PBEsol ΔSCF on r2SCAN+rVV10 geometries gives a Cl atom (bonded to Al) of intact adsorbed AlCl3 on a-HfO2 (6.7 F/nm²) (at a coverage of 0.84/nm²) (remark: not checked against measurements; one small patch, and a learned potential made the glass; the surface is metastable, as it has a lower form) a Cl 2p3/2 binding energy minus that of Cl bonded to Al in gaseous AlCl3 of -0.88 eV.